Simulation summary

SrHgO2 (space group P63/mmc)
functional: r2SCAN
B_0: 63 GPa

Ba2Ni5Ge4 (space group C2/m, monoclinic)
functional: r2SCAN
enthalpy of formation: -0.47 eV atom⁻¹

Li7Ni2Cl11 (space group C2/m)
functional: r2SCAN+U
mass density: 2.44 g/cm^3

Sc2Ni3Si (space group P63/mmc, hexagonal)
functional: r2SCAN
mass density: 5.98 g/cm^3
energy relative to the most stable decomposition products: -37 meV/atom
E_coh: 5.18 eV atom⁻¹
density of states at the Fermi level: 0.45 per eV per atom

Cs8O (space group Fm-3m, cubic)
functional: r2SCAN
mass density: 2.14 g/cm^3
energy relative to the most stable decomposition products: 48 meV/atom
E_coh: 1.28 eV atom⁻¹
density of states at the Fermi level: 0.83 per eV per atom

CsNbI3 (space group P63/mmc, hexagonal)
functional: r2SCAN+rVV10
volume per atom: 38.2 Å3/atom

lead metavanadate (space group C2/c, monoclinic)
functional: r2SCAN+rVV10
net magnetic moment μ: 0.00 μB per atom

NaAg(CN)2 (space group C2/c, monoclinic)
functional: r2SCAN
mass density: 2.95 g/cm^3
energy relative to the most stable decomposition products: 230 meV/atom
E_coh: 4.81 eV atom⁻¹

nadorite (PbSbO2Cl)
functional: HSE06
theoretical smallest direct gap: 2.80 eV

YBiO2I2 (space group P4mm)
functional: DD-r2SCANH with spin-orbit coupling
theoretical band gap E_g: 2.61 eV

Ta3WC3 (space group P4/mmm, tetragonal)
functional: r2SCAN
mass density: 15.11 g/cm^3
energy relative to the most stable decomposition products: 85 meV/atom
E_coh: 8.32 eV atom⁻¹
density of states at the Fermi level: 0.34 per eV per atom

TiTa8Te (space group P4/nmm, tetragonal)
functional: r2SCAN+rVV10
enthalpy of formation: -0.14 eV atom⁻¹